First-principles data

When Pt$_2$AuGe$_4$ (platinum gold germanide) in #166 is calculated with DFT-r2SCAN, the electrons per atom (filled shells, Pt 5d) is 8.9, the band centre from the Fermi level (filled shells, Pt 5d) is -4.38 eV, the electrons per atom (filled shells, Au 5d) is 9.6, the band centre from the Fermi level (filled shells, Au 5d) is -4.95 eV, the electrons per atom (filled shells, Ge 4s) is 1.6 and the band centre from the Fermi level (filled shells, Ge 4s) is -8.65 eV.
When Ti$_4$W$_2$Ge$_3$C$_3$ in #15 is calculated with DFT-r2SCAN, the electrons per atom (filled shells, Ge 4p) is 2.9, the band centre from the Fermi level (filled shells, Ge 4p) is -3.65 eV, the electrons per atom (filled shells, C 2p) is 3.3 and the band centre from the Fermi level (filled shells, C 2p) is -4.69 eV.
When intermetallic Ba$_3$MgGa$_3$ in #194 is calculated with DFT-r2SCAN, the electrons per atom (filled shells, Ba 5p) is 6.0, the band centre from the Fermi level (filled shells, Ba 5p) is -13.93 eV, the electrons per atom (filled shells, Ga 4s) is 1.4, the band centre from the Fermi level (filled shells, Ga 4s) is -5.71 eV, the electrons per atom (filled shells, Ga 4p) is 2.9 and the band centre from the Fermi level (filled shells, Ga 4p) is -1.47 eV.
We ran DFT-r2SCAN on Fe$_2$MnGe (iron manganese germanide) in #216 and found that its electrons per atom (filled shells, Fe 3d) is 6.8, its band centre from the Fermi level (filled shells, Fe 3d) is -2.61 eV, its electrons per atom (filled shells, Mn 3d) is 5.8, its band centre from the Fermi level (filled shells, Mn 3d) is -2.83 eV, its electrons per atom (filled shells, Ge 4s) is 1.5 and its band centre from the Fermi level (filled shells, Ge 4s) is -10.18 eV.